Calculated properties

formula & symmetry & system & method & remark & result & experiment \\
\hline
TiTaRuCo & P4mm & (110) surface, 4.4 Å film & DFT-PBE & - & ⟨d$_{NN}$⟩ 2.457 angstrom; slab thickness d between the centres of the outermost atoms 2.176 angstrom; shortest interatomic distance d$_{min}$ 2.420 angstrom & - \\
zinc blende MgSe (110) & No. 216 & 6.3 Å film & rSCAN & - & electron affinity 3.1 eV & - \\
TiWCN & No. 156 & - & DFT-PBEsol & - & average DOS within approximately ±0.4 eV of the Fermi level 0.409 states/eV per atom; spin polarization around the Fermi energy -4.06 %; largest local magnetic moment (spin contribution) 0.347 Bohr magnetons & - \\
Pt2Si & I4/mmm & - & DFT-PBE & - & unit-cell parameter a 3.970 angstrom; c-axis lattice parameter 6.015 angstrom; mass per unit volume 14.65 g/cm^3; ⟨d$_{NN}$⟩ 2.490 angstrom; shortest interatomic distance d$_{min}$ 2.490 angstrom & a = 3.933, c = 5.91 Å (tetragonal), density 16.268 g/cm³ (X-ray) \\
Li$_7$Sn$_2$ & No. 65 & - & DFT-PBEsol & - & average DOS within approximately ±0.4 eV of the Fermi level 0.166 states/eV per atom & - \\
AgCuCl2 & P3m1 & (11-20) surface, 5.9 Å film & DFT-PBE & - & E$_{surf}$ 0.0 J m⁻² & - \\
PbSn$_4$Se$_5$ & No. 139 & - & PW91 & - & calculated energy separation between the highest filled and lowest empty states 0.026 eV & - \\
VTaC$_2$ & No. 123 & neutral vanadium antisite on the Ta site, 32-atom cell & DFT-PBEsol & - & mean outward NN displacement Δr around the defect -0.043 angstrom; largest host-atom relaxation distance 0.072 angstrom & - \\
ZrSnHf2Si4O16 & Immm & - & optB86b-vdW & - & harmonic mean of the directional hole effective masses 1.640 m0 & - \\
α-TiCl$_3$ & - & isolated sheet, 2 layers & r²SCAN+D3(BJ) & - & calculated band gap 0.6 eV & - \\
RbKSn2O3 & R-3m & - & WC & doubtful: it includes the strain energy of another functional's geometry & E$_{mix}$ (ref. K$_2$Sn$_2$O$_3$ and Rb$_2$Sn$_2$O$_3$, both R$\bar{3}$m) 3.263 meV/atom & - \\
ordered In$_{0.5}$Ga$_{0.5}$Se & No. 8 & isolated sheet, 3 layers & DFT (LDA) & - & electron affinity 4.6 eV & - \\